DFT results

[PET-OMAD-S+D3(BJ) (machine-learned potential)] WMoS2Se2 [P-6m2, hexagonal], biaxially strained by +3% in the (0001) plane, cell otherwise fixed: strain energy = 26.26 meV atom⁻¹, average in-plane stress (tensile positive) = 7.558 GPa
[PBEsol] Ga2PAs [Pmn21], +2% biaxial strain in the (001) plane: strain energy = 6.214 meV atom⁻¹, average in-plane stress (tensile positive) = 2.358 GPa
[GFN1-xTB (tight binding)] w-BAs, biaxial ε∥ = -2%, (0001) plane: strain energy = 14.30 meV atom⁻¹, average in-plane stress (tensile positive) = -9.180 GPa
[PBE] Sn2GeSiO8 [Cmmm], +3% biaxial strain in the (001) plane: strain energy = 17.91 meV atom⁻¹, average in-plane stress (tensile positive) = 8.328 GPa
[PBE+D3(BJ)] In2GaSe2S [Cm, monoclinic], biaxial ε∥ = +2.4%, (100) plane: strain energy = 4.509 meV atom⁻¹, average in-plane stress (tensile positive) = 1.200 GPa
[PET-OMat-S (machine-learned potential)] Ga3Al3As5Sb [P3m1, trigonal], biaxial ε∥ = -1%, (0001) plane: strain energy = 2.121 meV atom⁻¹, average in-plane stress (tensile positive) = -1.409 GPa
[SevenNet-l3i5 (machine-learned potential)] Cs-I, biaxial ε∥ = -3%, (111) plane (remark: doubtful: the result may have an error that comes from the set-up or the analysis): strain energy = 0.000 meV atom⁻¹, average in-plane stress (tensile positive) = 0.000 GPa
[RPBE] ordered Mg0.5Zn0.5Te [P3m1, trigonal], biaxially strained by +4.5% in the (11-20) plane, cell otherwise fixed: strain energy = 30.40 meV atom⁻¹, average in-plane stress (tensile positive) = 2.987 GPa
[MACE-MPA-0 (machine-learned potential)] InGaScAlO6 [R3], +1.5% uniaxial strain along [0001]: strain energy = 1.666 meV atom⁻¹, uniaxial tensile stress (negative in compression) = 3.306 GPa
[Stillinger-Weber (force field)] Mo3Se5S, free-standing 2D crystal, under an in-plane biaxial strain of +1.5%: strain energy = 5.593 meV atom⁻¹, mean normal membrane stress (tension positive) = 1.857 N/m
[GFN1-xTB (tight binding)] WMo3S6Se2 [P3m1, trigonal], biaxially strained by +3% in the (0001) plane, cell otherwise fixed (remark: doubtful: it relaxed to a cell whose proportions differ from the given one's by over 8%): strain energy = 18.23 meV atom⁻¹, average in-plane stress (tensile positive) = 5.143 GPa
[MACE-MPA-0+D3(BJ) (machine-learned potential)] Bi2Sb2Se3Te3 [R3m, rhombohedral], biaxial ε∥ = -1%, (0001) plane: strain energy = 1.154 meV atom⁻¹, average in-plane stress (tensile positive) = -0.622 GPa